Simulation summary

Calculations on MgCu2-type ScAl2 with DFT (r2SCAN) yield a volume per atom of 17.9 Å3/atom.
With DFT (r2SCAN), we obtain for Ti5Te8 (C2/m) (no spin) a volume per atom of 26.1 Å3/atom.